DFT results

## aqueous cleavage of the B-O bond of B(OH)2-OSi(OH)3 (a cluster model of borosilicate glass) by HF with acetic acid, 3 additional explicit water molecules, 1 M preassociated etchant, associative pathway
PBE0-D3(BJ)/SMD//B3LYP-D4 results
remark: this method missed its lab check; in ωB97M-V/SMD it lies below a neighboring minimum, so is no barrier from that side
G(TS2) − G(separated reactants) for H transfer at 25 °C: 18.1 kJ mol⁻¹